First-principles data

Calculations on tetragonal Hf3Ta2C3N2 (I4/mmm, #139) with r²SCAN yield an average DOS within approximately ±0.2 eV of the Fermi level of 0.300 states/eV per atom, a polycrystalline shear modulus in the Voigt-Reuss-Hill approximation of 193.2 GPa, a modulus of elasticity (Hill average) of 474.2 GPa, an elastic stiffness constant C11 of 542.8 GPa, an elastic stiffness constant C12 of 215.9 GPa and an elastic stiffness constant C13 of 129.7 GPa. Calculations on cubic Ti3Ge (Pm-3n, #223) with GGA-PBEsol yield an average DOS within approximately ±0.2 eV of the Fermi level of 1.479 states/eV per atom, a polycrystalline shear modulus in the Voigt-Reuss-Hill approximation of 59.23 GPa, a modulus of elasticity (Hill average) of 155.1 GPa, an elastic stiffness constant C11 of 235.7 GPa, an elastic stiffness constant C12 of 85.34 GPa and an elastic stiffness constant C44 of 50.47 GPa. Calculations on MgSc2CSn (P4/mmm) with GGA-PBEsol yield an average DOS within approximately ±0.2 eV of the Fermi level of 0.150 states/eV per atom, a polycrystalline shear modulus in the Voigt-Reuss-Hill approximation of 82.06 GPa, a modulus of elasticity (Hill average) of 192.6 GPa, an elastic stiffness constant C11 of 226.3 GPa, an elastic stiffness constant C12 of 36.04 GPa and an elastic stiffness constant C13 of 44.21 GPa. Calculations on orthorhombic Nb5Ru (Cmmm, #65) (applied [001]–[100] shear of +3%) with r²SCAN yield an average DOS within approximately ±0.2 eV of the Fermi level of 0.743 states/eV per atom, an energy relative to the unstrained structure of 2.236 meV atom⁻¹ and a shear component of the stress tensor of 1.275 GPa.